DFT results

Al2GaP2Sb (Cm), (010) slab, 4.0 Å thin film by HSE12s+SOC -> conduction band minimum below the vacuum level 3.56 eV
ZrMoSi (zirconium molybdenum silicide) (Pnma), (001) slab, 16.3 Å thin film by HSE03 (remark: doubtful: it includes the strain energy of another functional's geometry) -> specific surface energy 2.63 J/m²
Ru2CuO6 (ruthenium copper oxide) (P42/mnm), (100) slab, 6.7 Å thin film by vdW-DF -> density of states N(E) averaged over approximately E_F ± 0.2 eV 0.629 states/eV per atom
Ti2IrGe2 (titanium iridium germanide) (C2/m), Sb on the Ge site (4-fold site), substituted fraction x = 1/12 by DFT-HSE06 -> substitution energy 1.10 eV
Ag2SnSe3 (silver tin selenide) (Fdd2), neutral vacancy on the Ag sublattice (site 2 of 3), 24-site supercell, all Δμ = 0 relative to the elemental phases by DFT-r2SCAN -> E_f 0.78 eV
intermetallic BaCuBi (I41md) by DFT-PBEsol -> second-order elastic constant C33 95.77 GPa, second-order elastic constant C44 23.03 GPa, Poisson's ratio (Voigt–Reuss–Hill average) 0.261, longitudinal sound velocity v_l (polycrystalline) 3.205 km s⁻¹, polycrystalline shear wave velocity 1.822 km s⁻¹, Debye characteristic temperature from elastic data 195.2 K
In2Y6CO (Fm-3m), neutral In interstitial, 30-atom simulation cell by MS1 -> density of states N(E) averaged over approximately E_F ± 0.4 eV 0.476 states/eV per atom
Ga4Al3N7 (gallium aluminum nitride) (Cm), Zn on the Ga site (site 4 of 4), substituted fraction x = 1/8 by DFT-r2SCAN -> a-axis lattice constant 13.76 Å, unit-cell parameter b 3.133 Å, c-axis lattice parameter 7.707 Å, doped-site bond distance d_avg, averaged over the 4 nearest neighbours 2.004 Å, relative change in volume per atom 0.369 %
InNbO3 (indium niobium oxide), neutral vacancy on the In sublattice in a sheet, 30-atom simulation cell by r2SCAN+rVV10 -> total spin magnetic moment of the cell 1 μB
ordered InP0.125As0.875 (Cm), Pb on the In site (site 5 of 8), substituted fraction x = 1/16 by MACE-MPA-0 (machine-learned potential) -> substitution energy 0.95 eV
laitakarite (Bi4Se3) (R-3m), Cr on the Bi site (6-fold site), substituted fraction x = 1/16 by PBEsol+DMFT -> maximum dynamically screened moment of a d shell in the paramagnetic state 4.509 μB, largest unscreened (instantaneous) d-shell local moment 4.567 μB
intermetallic Fe5Ir6Ga (C2/m) by DFT-HSE06 (remark: not the ground state; doubtful: it includes the strain energy of another functional's geometry) -> formation energy -0.18 eV per atom
Bi3SbGe2O10 (P1) by DFT-PBEsol -> formation energy -1.51 eV per atom
CeRh2Ge2 (cerium rhodium germanide) (I4/mmm), (100) slab, 8.2 Å thin film by DFT-PBEsol -> density of states N(E) averaged over approximately E_F ± 0.2 eV 1.938 states/eV per atom, largest local magnetic moment (spin contribution) 0.706 μB
AlGa2N2P (Imm2), (100) slab, 6.8 Å thin film by DFT-PBEsol -> specific surface energy 1.07 J/m²
intermetallic TaNb11, thin (001)-oriented layer, approximately 15 Å thick by vdW-DF3-opt1 -> density of states N(E) averaged over approximately E_F ± 0.2 eV 1.160 states/eV per atom